First-principles data

r2SCAN+U shifted to the HSE06 gap run on rubidium hexafluorocobaltate(III) (P-1) finished: refractive index n (λ → ∞) = 1.48, ε_∞ = 2.18, n(589 nm) = 1.49, long-wavelength birefringence = 0.016, optical anisotropy Δn (589 nm) = 0.018, Abbe value = 48
r2SCAN shifted to the HSE06 gap run on Ba3MgRu2O9 (P63/mmc) finished: refractive index n (λ → ∞) = 2.31, ε_∞ = 5.33, n(589 nm) = 2.50, long-wavelength birefringence = 0.162, optical anisotropy Δn (589 nm) = 0.297, direct-transition absorption onset at α = 1 × 10⁴ cm⁻¹ = 2.79 eV
r2SCAN shifted to the HSE06 gap run on Mg2SnNb2O8 (C2/c) finished: refractive index n (λ → ∞) = 2.20, ε_∞ = 4.85, n(589 nm) = 2.30, long-wavelength birefringence = 0.137, optical anisotropy Δn (589 nm) = 0.164, Abbe value = 16
r2SCAN+U shifted to the HSE06 gap run on KZnMoF6 (Imma) finished: refractive index n (λ → ∞) = 1.48, ε_∞ = 2.20, n(589 nm) = 1.49, long-wavelength birefringence = 0.021, optical anisotropy Δn (589 nm) = 0.021, Abbe value = 55
r2SCAN+U+rVV10 shifted to the HSE06 gap run on Tl2TiCl5 (Pmmm) finished: refractive index n (λ → ∞) = 1.94, ε_∞ = 3.77, n(589 nm) = 2.00, long-wavelength birefringence = 0.017, optical anisotropy Δn (589 nm) = 0.018, direct-transition absorption onset at α = 1 × 10⁴ cm⁻¹ = 4.12 eV
r2SCAN+rVV10 shifted to the HSE06 gap run on NaLiGaBr3 (P21/m) finished: refractive index n (λ → ∞) = 1.90, ε_∞ = 3.63, n(589 nm) = 1.97, long-wavelength birefringence = 0.034, optical anisotropy Δn (589 nm) = 0.040, Abbe value = 19
r2SCAN+rVV10 shifted to the HSE06 gap run on Cs6O(AsO4)Br (F-43m) finished: refractive index n (λ → ∞) = 1.72, ε_∞ = 2.96, n(589 nm) = 1.76, Abbe value = 22, direct-transition absorption onset at α = 1 × 10⁴ cm⁻¹ = 3.38 eV, calculated absorption onset energy minus bandgap = 0.24 eV
r2SCAN shifted to the HSE06 gap run on α-copper diarsenate finished: refractive index n (λ → ∞) = 1.82, ε_∞ = 3.33, n(589 nm) = 1.86, long-wavelength birefringence = 0.180, optical anisotropy Δn (589 nm) = 0.205, Abbe value = 30
r2SCAN shifted to the HSE06 gap run on BaMg5As4 (P-3m1) finished: refractive index n (λ → ∞) = 2.93, ε_∞ = 8.61, n(589 nm) = 3.58, long-wavelength birefringence = 0.122, optical anisotropy Δn (589 nm) = 0.381, direct-transition absorption onset at α = 1 × 10⁴ cm⁻¹ = 1.94 eV
r2SCAN+U shifted to the HSE06 gap run on Fe3V2Sb(PO4)6 (R3) finished: refractive index n (λ → ∞) = 1.82, ε_∞ = 3.31, n(589 nm) = 1.75, long-wavelength birefringence = 0.168, optical anisotropy Δn (589 nm) = 0.053, direct-transition absorption onset at α = 1 × 10⁴ cm⁻¹ = 1.73 eV
r2SCAN shifted to the HSE06 gap run on Sr2TmTaO6 (P21/c) finished: refractive index n (λ → ∞) = 1.95, ε_∞ = 3.82, n(589 nm) = 1.99, long-wavelength birefringence = 0.009, optical anisotropy Δn (589 nm) = 0.010, Abbe value = 39
r2SCAN shifted to the HSE06 gap run on CsRbK2V2O7 (C2/m) finished: refractive index n (λ → ∞) = 1.75, ε_∞ = 3.08, n(589 nm) = 1.79, long-wavelength birefringence = 0.092, optical anisotropy Δn (589 nm) = 0.098, Abbe value = 30
r2SCAN shifted to the HSE06 gap run on hexagonal beta-cuprous thiocyanate finished: refractive index n (λ → ∞) = 2.13, ε_∞ = 4.55, n(589 nm) = 2.23, long-wavelength birefringence = 0.621, optical anisotropy Δn (589 nm) = 0.708, Abbe value = 16
r2SCAN+rVV10 shifted to the HSE06 gap run on K3Sc2CrSe6 (C2/m) finished: refractive index n (λ → ∞) = 2.51, ε_∞ = 6.30, n(589 nm) = 2.92, long-wavelength birefringence = 0.236, optical anisotropy Δn (589 nm) = 0.541, direct-transition absorption onset at α = 1 × 10⁴ cm⁻¹ = 2.17 eV
r2SCAN+rVV10 shifted to the HSE06 gap run on CsK2AgS2 (Pnnm) finished: refractive index n (λ → ∞) = 1.95, ε_∞ = 3.80, n(589 nm) = 2.03, long-wavelength birefringence = 0.155, optical anisotropy Δn (589 nm) = 0.187, Abbe value = 15
r2SCAN shifted to the HSE06 gap run on BiRh(SeO3)3 (P212121) finished: refractive index n (λ → ∞) = 2.05, ε_∞ = 4.20, n(589 nm) = 2.11, long-wavelength birefringence = 0.050, optical anisotropy Δn (589 nm) = 0.057, Abbe value = 24
r2SCAN+rVV10 shifted to the HSE06 gap run on Sc(SeH)Se (Pmn21) finished: refractive index n (λ → ∞) = 2.53, ε_∞ = 6.38, n(589 nm) = 2.83, long-wavelength birefringence = 0.290, optical anisotropy Δn (589 nm) = 0.564, direct-transition absorption onset at α = 1 × 10⁴ cm⁻¹ = 2.37 eV
r2SCAN shifted to the HSE06 gap run on K3SeBrF6 (P4/mbm) finished: refractive index n (λ → ∞) = 1.59, ε_∞ = 2.54, n(589 nm) = 1.62, long-wavelength birefringence = 0.019, optical anisotropy Δn (589 nm) = 0.019, Abbe value = 35
r2SCAN+rVV10 shifted to the HSE06 gap run on C12H12O4 (P21) finished: refractive index n (λ → ∞) = 1.88, ε_∞ = 3.52, n(589 nm) = 2.00, long-wavelength birefringence = 0.557, optical anisotropy Δn (589 nm) = 0.785, direct-transition absorption onset at α = 1 × 10⁴ cm⁻¹ = 2.81 eV
r2SCAN+rVV10 shifted to the HSE06 gap run on GeBi2Po4 (R-3m) finished: refractive index n (λ → ∞) = 7.68, ε_∞ = 59.0, n(589 nm) = 2.60, long-wavelength birefringence = 0.225, optical anisotropy Δn (589 nm) = 0.554, direct-transition absorption onset at α = 1 × 10⁴ cm⁻¹ = 0.58 eV
r2SCAN shifted to the HSE06 gap run on BiInWO6 (P-31c) finished: refractive index n (λ → ∞) = 2.38, ε_∞ = 5.65, n(589 nm) = 2.52, long-wavelength birefringence = 0.040, optical anisotropy Δn (589 nm) = 0.022, direct-transition absorption onset at α = 1 × 10⁴ cm⁻¹ = 3.33 eV
r2SCAN+U+rVV10 shifted to the HSE06 gap run on RbNaFeCl4 (P21) finished: refractive index n (λ → ∞) = 1.65, ε_∞ = 2.73, n(589 nm) = 1.68, long-wavelength birefringence = 0.009, optical anisotropy Δn (589 nm) = 0.010, Abbe value = 38
r2SCAN+U shifted to the HSE06 gap run on Li4Co5SnO12 (C2/m) finished: refractive index n (λ → ∞) = 2.28, ε_∞ = 5.18, n(589 nm) = 2.43, long-wavelength birefringence = 0.311, optical anisotropy Δn (589 nm) = 0.395, Abbe value = 8.1
r2SCAN shifted to the HSE06 gap run on Li2CuBrCl2 (Cmc21) finished: refractive index n (λ → ∞) = 1.72, ε_∞ = 2.96, n(589 nm) = 1.75, long-wavelength birefringence = 0.023, optical anisotropy Δn (589 nm) = 0.027, Abbe value = 38